crystal; space group; case; functional; remark; result
Zr3Pd4; R-3; at the r2SCAN equilibrium geometry; GGA-PBEsol; -; "ballistic conductance per area (across the (0001) plane) 0.435 ×10¹⁵ S/m²; ballistic conductance per area (across the (10-10) plane) 0.301 ×10¹⁵ S/m²; ballistic conductance per area (across the (11-20) plane) 0.299 ×10¹⁵ S/m²; ballistic conductance per area (across the (10-11) plane) 0.414 ×10¹⁵ S/m²"
SrCdGe; Pnma; DFT-r2SCAN optimised structure, b0 < a0 < c0; GGA-PBEsol; -; "ballistic conductance per area (across the (001) plane) 0.106 ×10¹⁵ S/m²; ballistic conductance per area (across the (100) plane) 0.0663 ×10¹⁵ S/m²; ballistic conductance per area (across the (010) plane) 0.0954 ×10¹⁵ S/m²; ballistic conductance per area (across the (110) plane) 0.0908 ×10¹⁵ S/m²; ballistic conductance per area (across the (101) plane) 0.0943 ×10¹⁵ S/m²; ballistic conductance per area (across the (011) plane) 0.0996 ×10¹⁵ S/m²"
ScGe; Cmcm; -; HSE; not checked against measurements; "ballistic conductance per area (across the (001) plane) 0.780 ×10¹⁵ S/m²; ballistic conductance per area (across the (100) plane) 0.222 ×10¹⁵ S/m²; ballistic conductance per area (across the (010) plane) 0.317 ×10¹⁵ S/m²; ballistic conductance per area (across the (110) plane) 0.246 ×10¹⁵ S/m²; ballistic conductance per area (across the (101) plane) 0.580 ×10¹⁵ S/m²; ballistic conductance per area (across the (011) plane) 0.733 ×10¹⁵ S/m²"
Lu5Pb3; P6_3/mcm; at the r2SCAN equilibrium geometry; HSE; -; "ballistic conductance per area (across the (0001) plane) 0.214 ×10¹⁵ S/m²; ballistic conductance per area (across the (10-10) plane) 0.156 ×10¹⁵ S/m²; ballistic conductance per area (across the (11-20) plane) 0.159 ×10¹⁵ S/m²; ballistic conductance per area (across the (10-11) plane) 0.196 ×10¹⁵ S/m²"
YPt2B; P6_222; at the r2SCAN equilibrium geometry; r²SCAN with spin–orbit coupling; -; "ballistic conductance per area (across the (0001) plane) 0.112 ×10¹⁵ S/m²; ballistic conductance per area (across the (10-10) plane) 0.0847 ×10¹⁵ S/m²; ballistic conductance per area (across the (11-20) plane) 0.0845 ×10¹⁵ S/m²; ballistic conductance per area (across the (10-11) plane) 0.0963 ×10¹⁵ S/m²"
BaPtSi3; I4mm; at the r2SCAN equilibrium geometry; GGA-PBEsol; -; "ballistic conductance per area (across the (001) plane) 0.339 ×10¹⁵ S/m²; ballistic conductance per area (across the (100) plane) 0.486 ×10¹⁵ S/m²; ballistic conductance per area (across the (110) plane) 0.485 ×10¹⁵ S/m²; ballistic conductance per area (across the (101) plane) 0.474 ×10¹⁵ S/m²; ballistic conductance per area (across the (111) plane) 0.476 ×10¹⁵ S/m²"
Rh3In2S2 shandite; -; at the r2SCAN equilibrium geometry; r²SCAN; -; "ballistic conductance per area (across the (0001) plane) 0.355 ×10¹⁵ S/m²; ballistic conductance per area (across the (10-10) plane) 0.359 ×10¹⁵ S/m²; ballistic conductance per area (across the (11-20) plane) 0.358 ×10¹⁵ S/m²; ballistic conductance per area (across the (10-11) plane) 0.376 ×10¹⁵ S/m²"
Ba3Al5; P6_3/mmc; at the r2SCAN equilibrium geometry; r²SCAN; -; "ballistic conductance per area (across the (0001) plane) 0.246 ×10¹⁵ S/m²; ballistic conductance per area (across the (10-10) plane) 0.185 ×10¹⁵ S/m²; ballistic conductance per area (across the (11-20) plane) 0.187 ×10¹⁵ S/m²; ballistic conductance per area (across the (10-11) plane) 0.207 ×10¹⁵ S/m²"